Simulation summary

r2SCAN gives Ti4CrSb2 [I4/mcm] a single-crystal elastic constant C11 of 160 GPa, a single-crystal elastic constant C12 of 41.9 GPa, a single-crystal elastic constant C13 of 37.7 GPa, a single-crystal elastic constant C33 of 143 GPa, a single-crystal elastic constant C44 of 46.9 GPa and a single-crystal elastic constant C66 of 70.7 GPa.
r2SCAN predicts that Hf2V2O8(SO4) [Cc] has a shortest S–O distance of 1.47 Å, a shortest V–O distance of 1.69 Å and a shortest Hf–O distance of 1.99 Å.
r²SCAN+U predicts that Ruddlesden–Popper K2NiF4 has a single-crystal elastic constant C11 of 113 GPa, a single-crystal elastic constant C12 of 26.3 GPa, a single-crystal elastic constant C13 of 29.2 GPa, a single-crystal elastic constant C33 of 98.6 GPa, a single-crystal elastic constant C44 of 17.6 GPa and a single-crystal elastic constant C66 of 27.2 GPa.
r2SCAN predicts that TiCoPdSn [F-43m] has a density of states at the Fermi energy of 0.49 per eV per atom.
r2SCAN gives SrCa2Mg [P4mm] a V/N of 40.4 Å3/atom.
r²SCAN+rVV10 predicts that HfNBr [Pmmn] has a single-crystal elastic constant C11 of 183 GPa, a single-crystal elastic constant C12 of 53.9 GPa, a single-crystal elastic constant C13 of 12.5 GPa, a single-crystal elastic constant C22 of 178 GPa, a single-crystal elastic constant C23 of 15.0 GPa and a single-crystal elastic constant C33 of 32.0 GPa.
r2SCAN predicts that CaCoAs [P4/nmm] has an average Ca Bader charge of 1.33 e, an average Co Bader charge of 0.08 e and an average As Bader charge of -1.41 e.
r2SCAN predicts that CaMgGa6 [Pmm2] has a plasma energy of 5.82 eV, an RMS Fermi velocity of 9.19 ×10⁵ m/s, a product of resistivity and mean free path of 14.3 ×10⁻¹⁶ Ω m², a plasma frequency along the direction where it is lowest of 3.85 eV, a ħω_p (max) of 7.19 eV and a ρ_0λ along the best axis of 10.4 ×10⁻¹⁶ Ω m².
r2SCAN gives V2Ni8Ge [C2/m] a CIELAB lightness of 83, a CIELAB a* (+ red, − green) of 0.00, a CIE 1976 b* coordinate of -1 and a colour coordinate C* (CIELAB) of 1.
r2SCAN gives YRhO3 [C2/c] an energy above the ground-state hull of 86 meV per atom, a crystal binding energy relative to isolated atoms of 5.97 eV per atom and a volumetric mass density of 6.82 g/cc.
r2SCAN predicts that Y5NS5 [C2/m] has an average Y Bader charge of 1.88 e, an average N Bader charge of -2.05 e and an average S Bader charge of -1.47 e.
r²SCAN+rVV10 gives CoNbTe2 [P21/c] a ħω_p (intraband, unscreened) of 1.43 eV, a minimum unscreened ħω_p over polarizations of 0.83 eV, a lowest plasmon energy of 19.17 eV, a solar absorptance of an opaque sample of 56 %, a fraction of daylight transmitted by a 10-nm-thick film of 29 % and a hyperbolic bandwidth of 0.00 eV.
r2SCAN gives La2Ir3CuSi4 [P-4m2] a V/N of 17.6 Å3/atom.
HSE06 gives VP4O12 [C2/c] a calculated smallest valence-to-conduction band separation at the same k-point of 2.90 eV.
r2SCAN predicts that ZnGeAs2 [P-4m2] has an incompressibility of 70 GPa.
r²SCAN shifted to the HSE06 gap+SOC gives FrK2TaPo4 [I-42m] a calculated absorption threshold measured from the band-gap energy of 0.05 eV, an absorption threshold for vertical transitions at α = 10 μm⁻¹ of 1.96 eV, a direct-transition absorption coefficient α(589 nm) of 14 per μm and a limiting efficiency of a 0.5-micrometre-thick solar cell based on the direct absorption spectrum of 31.6 %.